{"formula": "2H-ZnS", "case": "wavelength: 193", "xc": "HSE06 hybrid DFT", "n(193 nm, HSE06)": 3.04, "optical birefringence at a wavelength of 193 nm based on the HSE06 electronic structure": 0.074}